## Cd2Sb2Te5 (P-3m1), neutral Te interstitial, 36-atom cell, from the pure elements
LDA results
remark: doubtful: it includes the strain energy of another functional's geometry
energy of formation: 1.75 eV

## WMo2S6, neutral Mo-on-W antisite in a sheet, 36-atom cell, from the pure elements
r2SCAN+D3(BJ) results
energy of formation: -0.19 eV

## orthorhombic WTe₂, point defect V_W[0] (site 1 of 2), 24-site supercell, μ_Te at the Te-rich limit
PET-OMat-S (machine-learned potential) results
remark: doubtful: it includes the strain energy of another functional's geometry
energy of formation: 1.22 eV

## BaCsSb₄ (Pm), point defect V_Ba[0], 36 atoms per supercell, pure elements as reference
PET-OMAD-S (machine-learned potential) results
energy of formation: 3.44 eV

## MgNaAs (P4/nmm), point defect Asᵢ[0], 48 atoms per supercell, pure elements as reference
MACE-MPA-0 (machine-learned potential) results
energy of formation: 1.52 eV

## Cd₃Se₂Te (Cmc2₁), point defect Se_Cd[0] (next to 3 Se and 1 Te), 36 atoms per supercell, pure elements as reference
PBEsol results
energy of formation: 2.39 eV

## Hf2CN (P-3m1), neutral N vacancy, 36-atom cell, from the pure elements
PET-OMat-S (machine-learned potential) results
energy of formation: 2.70 eV

## KFeSe2 (C2), neutral K vacancy, 32-atom cell, from the pure elements
r2SCAN results
energy of formation: 3.29 eV

## Sn₃HfO₈ (Pmmm), point defect V_Sn[0] (site 3 of 3), 24 atoms per supercell, pure elements as reference
SevenNet-0 (machine-learned potential) results
energy of formation: 11.41 eV

## ordered MgSi₀.₅Ge₀.₅O₃ (Cm), point defect V_Mg[0] (6-fold site), 30 atoms per supercell, pure elements as reference
PBE results
energy of formation: 7.96 eV

## NiO (R3̄m), point defect V_O[0], 28-site supercell, μ_O at the O-rich limit
RPBE results
remark: doubtful: it includes the strain energy of another functional's geometry
energy of formation: 1.86 eV

## ordered Hf₀.₅Zr₀.₅GeO₄ (I4̄), point defect Hf_Ge[0] (site 2 of 2), 24 atoms per supercell, pure elements as reference
PBE results
remark: doubtful
energy of formation: -5.14 eV

## SnInAg₆ (P4/mmm), point defect V_In[0], 32 atoms per supercell, pure elements as reference
PBE results
remark: doubtful: it includes the strain energy of another functional's geometry
energy of formation: 0.60 eV

## SnPbSi6 (R3m), neutral Sn vacancy, 32-atom cell, from the pure elements
MACE-MPA-0 (machine-learned potential) results
energy of formation: 0.48 eV

## SnNbHfS₆ (P3m1), point defect V_Hf[0], 36 atoms per supercell, pure elements as reference
PET-MAD-S 1.6 (machine-learned potential) results
remark: doubtful: it includes the strain energy of another functional's geometry
energy of formation: 9.49 eV

## Fe (I4/mmm), point defect Hᵢ[0], 32 atoms per supercell, pure elements as reference
PBE results
energy of formation: 0.19 eV